| Formula | Space group | Case | Method | Nearest-neighbour O–Mg distance, charge state -2 [Å] | Displacement of O from the lattice site in charge state -2 [Å] |
|---|---|---|---|---|---|
| Mg3CdTe4 | #215 | O_Te defect, chemically ordered alloy | DD-RSH-CAM | 1.89 | 1.07 |